DFT results

DFT (r2SCAN) gives rhombohedral Sc$_{4}$IrPd$_{2}$Sn [R$\bar{3}$m, No. 166] a nearest neighbours (Sc–Ir) of 2.68 Å, a nearest neighbours (Sc–Pd) of 2.79 Å and a nearest neighbours (Sc–Sn) of 2.97 Å.
DFT (r2SCAN) predicts that tetragonal GdAu$_{2}$Si$_{2}$ [I4/mmm, No. 139] has a formation energy of -0.60 eV per atom.
DFT (r2SCAN) predicts that tetragonal KTl(HF$_{2}$)$_{2}$ [I422, No. 97] has an energy above hull of 7 meV/atom, a cohesive energy of 3.51 eV/atom, a density of 4.62 g/cm³ and a formation energy with spin-orbit coupling of -2.096 eV/atom.
DFT (r2SCAN) predicts that cubic copper germanide (Cu$_{3}$Ge) [Pm$\bar{3}$m, No. 221] has a formation energy of 0.03 eV per atom.
r2SCAN with spin–orbit coupling predicts that trigonal FrRbSO$_{4}$ [P3m1, No. 156] has a valence spin splitting of 20 meV and a conduction spin splitting of 0.00 meV.
DFT (r2SCAN) gives orthorhombic Rb$_{2}$Bi(IO$_{3}$)$_{5}$ [Aem2, No. 39] a mean electron effective mass of 2.00 electron masses.
DFT (r2SCAN) gives cubic Er$_{3}$Cu$_{3}$Sb$_{4}$ [I$\bar{4}$3d, No. 220] an electrons per atom (filled shells, Er 5d) of 2.2, a band centre from the valence band top (filled shells, Er 5d) of -2.92 eV, an electrons per atom (filled shells, Cu 3d) of 9.7, a band centre from the valence band top (filled shells, Cu 3d) of -3.66 eV, an electrons per atom (filled shells, Sb 5s) of 1.6 and a band centre from the valence band top (filled shells, Sb 5s) of -9.60 eV.
r2SCAN+rVV10 gives tetragonal Sr$_{4}$SnTe$_{5}$ [I4, No. 79] an electrons per atom (filled shells, Sn 5s) of 1.9, a band centre from the valence band top (filled shells, Sn 5s) of -5.41 eV, an electrons per atom (filled shells, Sn 5p) of 1.9, an electrons per atom (filled shells, Te 5s) of 1.8, a band centre from the valence band top (filled shells, Te 5s) of -10.12 eV and an electrons per atom (filled shells, Te 5p) of 5.2.